First-principles data

Cu2PSe4 (space group I-42m) | r2SCAN meta-GGA (remark: metallic, and in good metals electrons carry most of the heat) | κe (Wiedemann–Franz, 300 K): 6.6 W/(m K) | K/μ: 2.96 | longitudinal speed of sound: 3.46 km s⁻¹ | shear wave velocity: 1.67 km s⁻¹ | mean sound speed: 1.87 km s⁻¹ | Debye temperature θD: 198 K | minimal lattice thermal conductivity (k_min): 0.47 W/(m K)
MnRhTi2 (space group P4/mmm) | r2SCAN meta-GGA (remark: metallic, and in good metals electrons carry most of the heat) | κe (Wiedemann–Franz, 300 K): 65 W/(m K) | K/μ: 2.07 | longitudinal speed of sound: 6.66 km s⁻¹ | shear wave velocity: 3.61 km s⁻¹ | mean sound speed: 4.03 km s⁻¹ | Debye temperature θD: 500 K | minimal lattice thermal conductivity (k_min): 1.3 W/(m K)
B4Hf3 (space group Immm) | r2SCAN meta-GGA (remark: metallic, and in good metals electrons carry most of the heat) | κe (Wiedemann–Franz, 300 K): 52 W/(m K) | K/μ: 1.09 | longitudinal speed of sound: 6.46 km s⁻¹ | shear wave velocity: 4.15 km s⁻¹ | mean sound speed: 4.55 km s⁻¹ | Debye temperature θD: 599 K | minimal lattice thermal conductivity (k_min): 1.6 W/(m K)
In2Rh3Ti (space group P4/mmm) | r2SCAN meta-GGA (remark: metallic, and in good metals electrons carry most of the heat) | PBEsol Wiedemann-Franz electronic thermal conductivity κel at 300 K: 31 W/(m K) | K/μ: 2.74 | longitudinal speed of sound: 5.11 km s⁻¹ | shear wave velocity: 2.53 km s⁻¹ | mean sound speed: 2.84 km s⁻¹ | Debye temperature θD: 336 K | minimal lattice thermal conductivity (k_min): 0.89 W/(m K)
MoNi2 (space group Cmcm) | r2SCAN meta-GGA (remark: metallic, and in good metals electrons carry most of the heat) | κe (Wiedemann–Franz, 300 K): 44 W/(m K) | K/μ: 2.84 | longitudinal speed of sound: 6.21 km s⁻¹ | shear wave velocity: 3.04 km s⁻¹ | mean sound speed: 3.41 km s⁻¹ | Debye temperature θD: 443 K | minimal lattice thermal conductivity (k_min): 1.3 W/(m K)
Ir2PdZn4 (space group I4/mmm) | r2SCAN meta-GGA (remark: metallic, and in good metals electrons carry most of the heat) | κe (Wiedemann–Franz, 300 K): 110 W/(m K) | K/μ: 2.25 | longitudinal speed of sound: 4.80 km s⁻¹ | shear wave velocity: 2.54 km s⁻¹ | mean sound speed: 2.83 km s⁻¹ | Debye temperature θD: 342 K | minimal lattice thermal conductivity (k_min): 0.90 W/(m K)
GeOZr3 (space group Cmcm) | r2SCAN meta-GGA (remark: metallic, and in good metals electrons carry most of the heat) | κe (Wiedemann–Franz, 300 K): 18 W/(m K) | K/μ: 1.93 | longitudinal speed of sound: 6.13 km s⁻¹ | shear wave velocity: 3.39 km s⁻¹ | mean sound speed: 3.78 km s⁻¹ | Debye temperature θD: 439 K | minimal lattice thermal conductivity (k_min): 1.1 W/(m K)
BaMg2AgSi (space group I4mm) | r2SCAN meta-GGA (remark: metallic, and in good metals electrons carry most of the heat) | κe (Wiedemann–Franz, 300 K): 32 W/(m K) | K/μ: 1.72 | longitudinal speed of sound: 4.42 km s⁻¹ | shear wave velocity: 2.53 km s⁻¹ | mean sound speed: 2.81 km s⁻¹ | Debye temperature θD: 285 K | minimal lattice thermal conductivity (k_min): 0.61 W/(m K)
B2Pt6Y (space group P6/mmm) | r2SCAN meta-GGA (remark: metallic, and in good metals electrons carry most of the heat) | κe (Wiedemann–Franz, 300 K): 89 W/(m K) | K/μ: 3.69 | longitudinal speed of sound: 4.28 km s⁻¹ | shear wave velocity: 1.91 km s⁻¹ | mean sound speed: 2.16 km s⁻¹ | Debye temperature θD: 253 K | minimal lattice thermal conductivity (k_min): 0.70 W/(m K)
CN3Ti4 (space group P2/c) | r2SCAN meta-GGA (remark: metallic, and in good metals electrons carry most of the heat) | PBEsol Wiedemann-Franz electronic thermal conductivity κel at 300 K: 42 W/(m K) | K/μ: 1.39 | longitudinal speed of sound: 10.3 km s⁻¹ | shear wave velocity: 6.25 km s⁻¹ | mean sound speed: 6.91 km s⁻¹ | Debye temperature θD: 966 K | minimal lattice thermal conductivity (k_min): 2.8 W/(m K)
AlCMo2 (space group R3m) | r2SCAN meta-GGA (remark: metallic, and in good metals electrons carry most of the heat) | κe (Wiedemann–Franz, 300 K): 45 W/(m K) | K/μ: 1.65 | longitudinal speed of sound: 7.15 km s⁻¹ | shear wave velocity: 4.14 km s⁻¹ | mean sound speed: 4.60 km s⁻¹ | Debye temperature θD: 579 K | minimal lattice thermal conductivity (k_min): 1.5 W/(m K)
ordered TiGe0.5Si1.5 (space group C2221) | r2SCAN meta-GGA (remark: metallic, and in good metals electrons carry most of the heat) | κe (Wiedemann–Franz, 300 K): 58 W/(m K) | K/μ: 1.25 | longitudinal speed of sound: 7.78 km s⁻¹ | shear wave velocity: 4.84 km s⁻¹ | mean sound speed: 5.34 km s⁻¹ | Debye temperature θD: 653 K | minimal lattice thermal conductivity (k_min): 1.6 W/(m K)